Computed values

Pt4GaBi5 (space group C2/m) / r²SCAN / unscreened plasma frequency 4.46 eV / RMS Fermi velocity 6.77 ×10⁵ m/s / interconnect figure of merit ρλ 17.6 ×10⁻¹⁶ Ω m² / minimum plasma frequency 3.45 eV / Drude plasma energy (maximum over directions) 4.90 eV / resistivity × MFP along the best axis 14.2 ×10⁻¹⁶ Ω m²
RhPd$_3$Se$_8$ (space group R-3m) / r2SCAN+rVV10 / unscreened plasma frequency 2.25 eV / RMS Fermi velocity 3.65 ×10⁵ m/s / interconnect figure of merit ρλ 40.4 ×10⁻¹⁶ Ω m² / minimum plasma frequency 1.71 eV / Drude plasma energy (maximum over directions) 2.47 eV / resistivity × MFP along the best axis 36.1 ×10⁻¹⁶ Ω m²
Hf$_2$MgSc (space group P4mm) / r²SCAN / unscreened plasma frequency 2.63 eV / RMS Fermi velocity 3.02 ×10⁵ m/s / interconnect figure of merit ρλ 22.6 ×10⁻¹⁶ Ω m² / minimum plasma frequency 1.76 eV / Drude plasma energy (maximum over directions) 2.98 eV / resistivity × MFP along the best axis 17.5 ×10⁻¹⁶ Ω m²
CeAg2Ge2 (space group I4/mmm) / r²SCAN / unscreened plasma frequency 3.79 eV / RMS Fermi velocity 6.46 ×10⁵ m/s / interconnect figure of merit ρλ 23.5 ×10⁻¹⁶ Ω m² / minimum plasma frequency 3.44 eV / Drude plasma energy (maximum over directions) 3.95 eV / resistivity × MFP along the best axis 22.8 ×10⁻¹⁶ Ω m²
Ir$_2$Ta$_2$Mg (space group P4/mbm) / r²SCAN / unscreened plasma frequency 3.37 eV / RMS Fermi velocity 3.57 ×10⁵ m/s / interconnect figure of merit ρλ 17.4 ×10⁻¹⁶ Ω m² / minimum plasma frequency 3.24 eV / Drude plasma energy (maximum over directions) 3.64 eV / resistivity × MFP along the best axis 13.4 ×10⁻¹⁶ Ω m²
CuMg$_2$Sc$_3$ (space group P4/mmm) / r²SCAN / unscreened plasma frequency 3.82 eV / RMS Fermi velocity 4.45 ×10⁵ m/s / interconnect figure of merit ρλ 15.5 ×10⁻¹⁶ Ω m² / minimum plasma frequency 3.26 eV / Drude plasma energy (maximum over directions) 4.07 eV / resistivity × MFP along the best axis 14.2 ×10⁻¹⁶ Ω m²
ordered Sr$_{0.5}$Ca$_{0.5}$Ir (space group Amm2) / r²SCAN / unscreened plasma frequency 3.41 eV / RMS Fermi velocity 5.13 ×10⁵ m/s / interconnect figure of merit ρλ 22.0 ×10⁻¹⁶ Ω m² / minimum plasma frequency 2.81 eV / Drude plasma energy (maximum over directions) 4.00 eV / resistivity × MFP along the best axis 16.4 ×10⁻¹⁶ Ω m²
Pd$_2$MgSc$_2$ (space group Immm) / r²SCAN / unscreened plasma frequency 4.13 eV / RMS Fermi velocity 4.10 ×10⁵ m/s / interconnect figure of merit ρλ 12.9 ×10⁻¹⁶ Ω m² / minimum plasma frequency 2.88 eV / Drude plasma energy (maximum over directions) 5.63 eV / resistivity × MFP along the best axis 7.80 ×10⁻¹⁶ Ω m²